Computed values

We ran r2SCAN+rVV10 on Ba3InAs3(102) surface (Pnma, #62) and found that its surface energy is 0.61 J m⁻².
When YMnGaO5 (Pbam, #55) is calculated with r2SCAN, the elastic shear modulus is 95 GPa and the Young's modulus of elasticity is 244 GPa.
We ran r2SCAN on Hf5N4 (P-3m1, #164) and found that its enthalpy of formation is -1.76 eV per atom.
We ran r2SCAN on CsCl-type MgRh (Pm-3m, #221) and found that its calculated density is 7.17 g/cc, its energy above the convex hull of competing phases is -42 meV per atom, its energy of cohesion is 4.04 eV per atom and its density of states at the Fermi energy is 0.45 per eV per atom.